Computed values

1. cubic Co3Ni(111) surface (Pm-3m), 4.0 Å thick film: r²SCAN calculated energy band gap 0.00 eV
2. rhombohedral PtAgBi6(11-20) surface (R-3), 3.5 Å thick film: HSE06 calculated energy band gap 0.00 eV
3. Sc5Co2 (C2/c), (001) surface, 12.6 Å film: HSE06 calculated energy band gap 0.00 eV
4. triclinic MgHgAs (P-1): PBEsol calculated energy band gap 0.00 eV
5. orthorhombic Cu2GaBS4 (Ama2): evGW0@r2SCAN calculated energy band gap 0.85 eV
6. tetragonal La2PdPtGa4Al8 (I4/mmm): PBEsol+SOC calculated energy band gap 0.00 eV
7. tetragonal La4Y4Sc(101) surface (I4/mmm), 9.1 Å thick film: vdW-DF calculated energy band gap 0.00 eV
8. orthorhombic Y2Cd2AlGa (Amm2): BEEF-vdW calculated energy band gap 0.00 eV
9. trigonal Ba2PdSn6(10-10) surface (P-3m1), 11.9 Å thick film: HSE06 calculated energy band gap 0.00 eV
10. monoclinic Ba2Mg2ScBi4(001) surface (C2/m), 21.6 Å thick film: r2SCAN+SOC calculated energy band gap 0.00 eV
11. monoclinic Ti5Nb2(001) surface (C2/c), 13.4 Å thick film: PBEsol calculated energy band gap 0.00 eV
12. tetragonal BaRuIrGe2(100) surface (I-4m2), 17.1 Å thick film: vdW-DF2 calculated energy band gap 0.00 eV